{"compound": "KF", "space_group": "Fm3̄m, cubic", "method": "PBE", "crystallographic density Dx [g cm⁻³]": 2.422, "⟨dNN⟩ [angstrom]": 2.711, "unit-cell parameter a [angstrom]": 5.421, "average distance from the K site to its 6 nearest neighbors [angstrom]": 2.711, "measured": "density 2.48 g/cm³ (cubic, 298 K), a = 5.33 Å (sodium chloride structure, 298 K)"}
{"compound": "GePN₃", "space_group": "Amm2, orthorhombic", "method": "PBEsol", "harmonic average of the effective mass of holes over crystal directions [m_e]": 0.841}
{"compound": "MoReS4", "space_group": "P-3m1", "method": "PBE+D3(BJ)", "average volume per atom [A^3/atom]": 17.0}
{"compound": "BaSrTi₂O₆", "space_group": "Cm, monoclinic", "method": "LAK", "remark": "doubtful: it includes the strain energy of another functional's geometry", "enthalpy of formation [eV per atom]": -3.46}
{"compound": "Ga₅AlAs₆", "space_group": "R3, rhombohedral", "method": "GFN1-xTB (tight binding)", "bulk modulus B0 [GPa]": 54}
{"compound": "Y₁₂Ni₆Pb", "space_group": "Im3̄, cubic", "method": "PBE", "unit-cell parameter a [angstrom]": 9.743}
{"compound": "HfSnCl₈", "space_group": "P2, monoclinic", "system": "ε = -4.5% along [100], all other strain components zero", "method": "PET-MAD-S 1.6+D3(BJ) (machine-learned potential)", "strain energy Es [meV/atom]": 8.141, "uniaxial stress (tension positive) [GPa]": -2.283}
{"compound": "NiZnV₂O₇", "space_group": "C2, monoclinic", "method": "PBE+U", "magnetization M [μB/atom]": 0.18}
{"compound": "PtPdTe2S2", "space_group": "Pm", "system": "+1.6% biaxial strain in the (001) plane", "method": "r2SCAN+rVV10", "density of states N(E) averaged over approximately EF ± 0.2 eV [states/eV per atom]": 0.326}
{"compound": "WSnO₄", "space_group": "Pnna, orthorhombic", "system": "(100) plane strained biaxially by +2%", "method": "PBEsol", "strain energy Es [meV/atom]": 5.252, "⟨σ∥⟩ (tension positive) [GPa]": 3.309}
{"compound": "NiCuAl3", "space_group": "P3m1", "system": "at 2.5 GPa", "method": "rSCAN", "density of states N(E) averaged over approximately EF ± 0.2 eV [states/eV per atom]": 0.186}
{"compound": "Cu₂O", "space_group": "Pn3̄m, cubic", "system": "under uniaxial strain of +3% in the [111] direction", "method": "PET-MAD-S 1.6 (machine-learned potential)", "lowest zone-center optical phonon frequency (negative if imaginary) [cm-1]": 59.71}